Calculations on the reaction HCOOH* → HCOO* + H* on Ru(10-15) precovered with 5.9 C2H5 per nm² (1.35 nm² cell) with optB88-vdW//rev-vdW-DF2 (remark: the same calculation in rev-vdW-DF2 missed its lab check on clean surfaces' barriers; the layer rearranges into a higher form than its reference, and a lower one may exist; the layer has a lower arrangement that the search missed; the search may have missed a lower arrangement of the layer) yield an activation energy from the adsorbed reactant of 0.24 eV.
Calculations on the band of the Si-C stretch of CH2 bonded to C and Si (mixed with the skeletal bend at Si bonded to C, two Cl and O; symmetric Si-O stretch of O bonded to two Si; one mode per cell) at the reacting site after the step O-H* + Si(nPr)Cl3 → O-Si(nPr)Cl2* + HCl on a-SiO$_{2}$ surface at a coverage of 4.1 OH/nm² (1.5 nm² per periodic cell) with DFT (PBEsol) (remark: one small patch, and a learned potential made the glass; the product may have lower forms) yield a mean bond distance of the stretching bonds of 1.844 angstrom.
With LAK on r²SCAN geometries, we obtain for an O atom (of a hydroxyl; neighbours Ga at 1.94 Å (which has 5 O), Zn at 2.04 Å (6 O); H at 0.981 Å; 0.98 Å from the defect) at interstitial H (charge -1; as a hydroxyl; nearest metals Ga at 2.4 Å, Zn at 2.6 Å, In at 2.8 Å, Ga at 3.0 Å and Ga at 3.1 Å) in amorphous In-Ga-Zn oxide (In:Ga:Zn = 2:3:1) (remark: such values missed their lab check; a learned potential made the glass; metals trap two of the electrons, and in HSE06 such forms are almost never as stable as charge +1; includes a lasting rearrangement of the glass) a ¹⁷O QCC (C_Q) of -5.72 MHz and a quadrupolar asymmetry of 0.55.
With r²SCAN+rVV10, we obtain for the etch step *GeF + HF(g) → *GeF-F + H (on 1 O) (HF splitting its H-F bond; once the site has reacted with 1 HF) on pristine (110) facet of rutile-phase GeO$_{2}$ (A$_{cell}$ = 1.07 nm²) (remark: other bonds change too; sensitive to the slab's thickness) an outward dipole moment of the cell at the TS relative to the unreacted surface of 0.06 e Å.
With RPBE//rev-vdW-DF2, we obtain for HCOOH* → HCOO* + H* on Mo(321) precovered with 3.6 N(CH$_{3}$)$_{2}$/nm² (slab cell with a surface area of 1.11 nm²) an activation energy from the adsorbed reactant of 0.55 eV, a reverse reaction barrier with respect to separately adsorbed products of 1.94 eV and a coverage-induced shift of the transition-state energy from its clean-surface value, both relative to the gas phase of 0.44 eV.
Calculations on an H atom (neighbours Zn at 1.58 Å (which has 2 O), Zn at 1.88 Å (4 O); nearest O at 2.47 and 2.62 Å) at an O vacancy with one H 2.3 Å away (charge 0; as H on metal; the missing O was bonded to 1 Ga and 2 Zn; the metals nearest to the vacant site are Ga at 1.6 Å, Zn at 2.0 Å, Zn at 2.7 Å, Ga at 3.0 Å and Ga at 3.7 Å) in amorphous InGaZnO$_{4}$ with a low mass density of 5.53 g cm⁻³ with HSE06 on r²SCAN geometries (remark: not checked against measurements; a learned potential made the glass; the structure isn't a minimum in HSE06; it may ionize in a larger cell; this form is never the stable one in HSE06) yield an A$_{iso}$(¹H) of 199 MHz, a ¹H hyperfine coupling tensor principal component (smallest in magnitude) of 195 MHz, a ¹H A-tensor principal value (middle by absolute value) of 197 MHz and a strongest principal hyperfine coupling to the hydrogen-1 nucleus of 205 MHz.
Calculations on HfO$_{2}$ (polar orthorhombic, No. 29) doped with Mg and Ta on 6.25% and 12.5% of the cation sites respectively (cell relaxed to zero stress, single Hf$_{26}$Ta$_{4}$Mg$_{2}$O$_{64}$ SQS, lowest-energy polarization inversion path found with no imposed uniformity, 32 f.u.) with DFT (r2SCAN) (remark: not checked against measurements; the saddle is unconfirmed) yield an energy barrier to polarisation reversal, ΔE$_{b}$ of 29.9 meV per formula unit.
With DFT (r2SCAN), we obtain for Be migration by the vacancy mechanism in NbAl3 (space group I4/mmm) (on Al's site, paired with a vacancy of Al) (remark: this method missed its lab check) a Q at fixed vacancy concentration of 1.37 eV.
With r²SCAN ΔSCF, we obtain for a substitutional Be impurity adjacent to a substitutional Be impurity (Be$_{C}$–Be$_{C}$) in diamond (carbon) (charge -2, atom: C with 3 C at 1.51 to 1.53 Å and 1 Be at 1.60 Å, 1.6 Å from the defect) (remark: such values missed their lab check; one k-point can split like atoms by about 0.3 eV) an E$_{B}$(C 1s) − E$_{B}$(C 1s, perfect crystal) of -3.69 eV, an initial-state C 1s binding-energy shift with respect to the pristine crystal of -3.76 eV and a screening contribution to the C 1s binding-energy shift with respect to the pristine crystal of 0.07 eV.
Calculations on the gas-phase oxidative addition of HI to Ir(CH$_{2}$CHCH$_{2}$)(CO)$_{2}$ to form IrH(CH$_{2}$CHCH$_{2}$)I(CO)$_{2}$ with ωB97X-D3(BJ) (remark: the path may end in a higher isomer of the product) yield a ΔS of reaction at 1 bar and 298 K of -159.1 J/(mol K) and a zero-point energy correction to the reaction enthalpy of 15.1 kJ mol⁻¹.
With r²SCAN on r²SCAN+rVV10 geometries, we obtain for a C atom (bonded to 3 H and C; C-C 1.49 Å) of intact adsorbed acetylacetone (enol) on hydroxyl-covered m-HfO$_{2}$($\bar{1}$11) with terminal OH at 2.3/nm², bridging OH at 2.3/nm² and H$_{2}$O at 2.3/nm² (coverage 0.76 × 10¹⁴ cm⁻²) (remark: at best metastable, as a reacted form is lower) a Bader atomic charge q(C) in the electronic ground state of 0.02 e, a C Bader charge (core-hole state, incl. hole charge) of -1.15 e and a Bader electrons gained by the adsorbate upon core-hole creation (overestimates the charge transfer) of 0.10.
Calculations on diffusion of the Ti self-interstitial along the Σ5 (210)[001] symmetric tilt grain boundary in rock-salt TiN with RPBE (remark: not checked against measurements) yield a migration energy barrier in the [001] direction of 0.35 eV, a migration energy barrier in the [1$\bar{2}$0] direction of 2.82 eV, a lowest-direction migration energy relative to bulk of 0.19 eV and a migration barrier in the easiest direction minus the bulk's, plus the segregation energy of -7.29 eV.
Calculations on S on As's site next to a vacancy of Ga in CuAu-I ordered InGaAs2 (space group P-4m2) (In and Ga in alternate (001) planes (the real alloy is mostly random), charge -2, Cs symmetry, local vibrational mode: the highest of 2, mainly a stretch of Ga-S) with PBEsol at r²SCAN's lattice yield a harmonic vibrational frequency (64-site supercell, single k-point) of 283 1/cm.
With RPBE//rev-vdW-DF2, we obtain for Al(C$_{2}$H$_{5}$)$_{2}$Cl* on Al-terminated Ni$_{2}$Al$_{3}$(10$\bar{1}$1) (remark: the same calculation in rev-vdW-DF2 missed its lab check) an E$_{ad}$ (negative = bound) of -0.88 eV and a formation energy relative to Al(s), CH$_{4}$(g), HCl(g) and H$_{2}$(g) of 1.26 eV.
Calculations on the ligand transfer F* + Al(C2H5)3 → C2H5* + AlF(C2H5)2, which hands C2H5 to a top Al atom (originally bonded to 3 O and 3 F) on fluorinated α-Al2O3(0001), with 15.3 F per nm² (1.37 nm² cell) with r²SCAN+rVV10 yield a zero-point energy contribution to the activation energy from the adsorbed state of -0.02 eV, a ΔZPE‡ (separated reactants → TS) of -0.02 eV and a zero-point correction to the adsorption energy before reaction of 0 eV.
Calculations on a Br atom (bonded to 3 Y of the surface) of reacted HBr (split into Br (on Y) and H (on O)) on bare bixbyite Y2O3(111) (coverage 0.52 per nm²) with HSE06 ΔSCF on r²SCAN+rVV10 geometries (remark: not checked against measurements; other products may be lower) yield a Br 3d5/2 binding energy shift relative to Br bonded to H in gas-phase HBr of -3.62 eV.
With DFT (r2SCAN), we obtain for H at an interstitial site adjacent to H at an interstitial site (H$_{i}$–H$_{i}$) in rhombohedral lanthanum aluminate (space group R$\bar{3}$c) (charge +2, Ci symmetry, local vibrational mode: the 3rd highest of 5, shared by the defect's H and H) an isotope shift of the harmonic frequency on replacing both H atoms of the defect with D of -323.5 1/cm and a harmonic frequency ratio r = ω(H,H)/ω(D,D) for the doubly deuterated defect of 1.390.
Calculations on the O-site Cl dopant in a-Ga$_{2}$O$_{3}$ (O site originally coordinated by three Ga atoms at 1.86, 1.86 and 1.89 Å) with hybrid DFT (HSE06) (remark: a learned potential made the glass; not checked against measurements; one site in one model; one of its charges may have a lower form; may include the glass's own relaxation; includes a lasting rearrangement of the glass) yield a (+/−) defect level below the bottom of the conduction band of -0.19 eV.
With PBEsol ΔSCF on r²SCAN+rVV10 geometries, we obtain for a C atom (in C11H19O2Ti; bonded to 3 H and C; 2.1 Å above the adsorbate-free surface's top heavy atom; one of 2 alike) of the adsorbed product of the step O-Ti(C5Me5)(OMe)2* + H2O → O-Ti(C5Me5)(OH)(OMe)* + MeOH (earlier: Ti(C5Me5)(OMe)3 binds at O-H and loses OMe as MeOH) on hydroxylated anatase TiO$_{2}$(001) at a terminal OH coverage of 4.7 nm⁻² (coverage 0.78 × 10¹⁴ cm⁻²) (remark: not checked against measurements; the real surface's full reconstruction is left out; the product may have lower forms) a core-level C 1s binding-energy shift (relative to C bonded to 3 H and C in gaseous Ti(C5Me5)(OMe)3) of 0.11 eV.
With ωB97M-V/SMD//B3LYP-D4, we obtain for the aqueous cleavage of the Al-N bond of Al(OH)2(H2O)-NHAl(OH)2(H2O) (a cluster model of AlN) by acid hydrolysis with H3O⁺ (3 further explicit waters, etchant at 1 mol/L, hydrolysis) (remark: this method missed its lab check; includes the metal's uptake of water; the metal may hold too few waters; forms with a further bridge, which can be much lower, were left out) a ΔG of the product complex vs. separated reactants (25 °C) of -91.3 kJ mol⁻¹.
Calculations on the gas-phase silylation TS for Sn(CH$_{3}$)$_{4}$ + Si$_{2}$H$_{6}$ → Sn(SiH$_{3}$)(CH$_{3}$)$_{3}$ + SiH$_{3}$CH$_{3}$ (reaction path with spin multiplicity 1) with ωB97X-D3(BJ) yield an imaginary frequency magnitude of 271 1/cm, a Sn···Si separation in the additional bonding contact between the reactants of 2.90 angstrom, a MBO(Sn–Si) for the additional bond between reactants 1 and 2 of 0.25 and a sum of Hirshfeld atomic charges Σq over the fragment from reactant 1 of 0.29 e.
Calculations on the reaction TaCl5 → TaCl4* + Cl* (dissociative adsorption) on bare Ta(110) (1.23 nm² cell) with r²SCAN+rVV10 yield a zero-point energy correction to the adsorption energy before reaction of 0.01 eV.
With HISS, we obtain for an O dangling bond (backed by three Hf) with F in place of the O near the interface of amorphous HfO2 on monolayer MoS2 (1.5 Å into the amorphous HfO2 from interface 2) (remark: one site in one model; not checked against measurements) a passivation reaction energy (negative if exothermic) exchanging atoms with F2 molecules and O2 molecules (Fermi level at mid-gap of monolayer MoS2) of -3.16 eV.
With harmonic transition-state theory on rev-vdW-DF2, we obtain for the reaction Ta(CH3)3Cl2* → Ta(CH2)(CH3)2Cl2* + H* on Si-terminated TaSi2(10-12) precovered with 7.9 Cl per nm² (1.53 nm² cell) (remark: this method missed its lab check on clean surfaces' barriers; the surface itself rearranges; counts from the reactant's rearranged layer; the top may be too high, as its layer is in a higher form than the reactant's; may include a further rebuilding of the surface; may be too fast, as any rise to the separated fragments isn't counted) a log10 of the reactive sticking probability at 300 °C, assuming no blocking by the layer of -21.5.
With HSE06 (partly with r²SCAN force constants) + T-matrix and Boltzmann transport, we obtain for a substitutional Mn impurity (Mn$_{Si}$) in silicon (q = +1, S = 2/2, without phonon–carrier scattering, n$_{def}$ = 1×10²⁰ cm⁻³) (remark: the same calculation in r2SCAN missed its lab check on dopants that give free carriers; leaves out scattering by the defect's spin or reorientation; from a small supercell, whose images affect the defect strongly) a lattice contribution to the thermal conductivity at 200 K of 110 W/(m·K), a lattice contribution to the thermal conductivity at 400 K of 60.7 W/(m·K) and a lattice contribution to the thermal conductivity at 600 K of 43.4 W/(m·K).
With hybrid DFT (HSE06), we obtain for an O vacancy near the interface of HfO2/SiO2 on Si(001) (model 2) (second SiO$_{2}$/HfO$_{2}$ interface (3), 2.4 Å into the amorphous SiO$_{2}$, at a site bonded to 2 Si) (remark: one site in one model; one charge is only metastable; this method missed its lab check; includes rebonding) a 1D configuration coordinate offset ΔQ, charge states +2/0 of 19.0 amu^½ Å.
With DFT (r2SCAN), we obtain for interstitial Cr in Aurivillius-phase SrBi2Ta2O9 (space group Cmc21) a distance between Cr and its nearest neighbor O in the +6 charge state of 1.64 angstrom, a distance between Cr and its nearest neighbor O in the +5 charge state of 1.63 angstrom, a distance between Cr and its nearest neighbor O in the +4 charge state of 1.74 angstrom, a distance between Cr and its nearest neighbor O in the +3 charge state of 1.85 angstrom, a distance between Cr and its nearest neighbor O in the +2 charge state of 1.94 angstrom and a distance between Cr and its nearest neighbor O in the +1 charge state of 1.94 angstrom.
With RPBE//rev-vdW-DF2, we obtain for the reaction Ir(EtCp)(cod)* + O* → Ir(EtCp)* + cyclo[CH(O)CH2CH2CHCHCH2CH2CH]* on Ir(111) precovered with 5.0 O per nm² (1.61 nm² cell, cod: 1,5-cyclooctadiene) (remark: the clean surface's value is doubtful; DFT didn't follow the whole path; the clean surface's cell may differ in width; it binds differently on the clean surface) a coverage-induced shift of the transition-state energy from its clean-surface value, both relative to the gas phase of 1.85 eV.
Calculations on the (11$\bar{2}$1)[1$\bar{1}$00] symmetric tilt boundary in hexagonal close-packed Ti (0 K tensile test normal to the GB at fixed cross section, bicrystal model with 36 sites, 5.1 Å smallest width and 13 Å GB spacing, plane waves up to 520 eV, elongation relative to the clean bicrystal, tension positive) with RPBE (remark: a lower structure of the boundary may exist; the cell's two boundaries interact) yield a stress along the loading direction at 0% strain of 0.0 GPa, a stress along the loading direction at 3% strain of 4.2 GPa, a stress along the loading direction at 6% strain of 7.4 GPa, a stress along the loading direction at 9% strain of 10.1 GPa, a stress along the loading direction at 12% strain of 12.0 GPa and a stress along the loading direction at 15% strain of 13.5 GPa.
Calculations on an O atom (bonded to 1 Ga and 3 Zn at 1.88 to 2.11 Å) in amorphous mixed oxide of indium, gallium and zinc in the atomic proportions 1:3:6 (quenched, defect-free, sample ID 5) with r²SCAN with semicore states (remark: such values missed their lab check; a learned potential made the glass) yield a ¹⁷O QCC (C_Q) of -1.86 MHz.
Calculations on an F atom (bonded to Si of the surface; one of 3 alike) of reacted ClF3 (split into Cl (on Si) and 3 × F (on Si)) on (100)-oriented Si$_{0.5}$Ge$_{0.5}$ in the 2×1 dimer reconstruction with one chemisorbed Cl at every dimer atom (coverage 0.82 × 10¹⁴ cm⁻²) with HSE06 ΔSCF on r²SCAN+rVV10 geometries (remark: one random arrangement of the alloy; other products may be lower) yield a F 1s BE (vs. E$_{vac}$ of the adsorbate-free surface, one-point calibration to experiment) of 691.81 eV.
Calculations on CH$_{3}$CH(CH$_{3}$)CH$_{3}$* on Al-terminated NiAl(100) with optB88-vdW//rev-vdW-DF2 (remark: the same calculation in rev-vdW-DF2 missed its lab check on binding energies) yield a harmonic free energy of adsorption at 10 Pa and 200 °C of 0.62 eV, a harmonic free energy of adsorption at 10 Pa and 300 °C of 0.84 eV and a harmonic free energy of adsorption at 10 Pa and 400 °C of 1.05 eV.